First-principles data

r2SCAN+rVV10 gives SrSbAs in Cm a resistivity times mean free path along worst axis of 175 ×10⁻¹⁶ Ω m².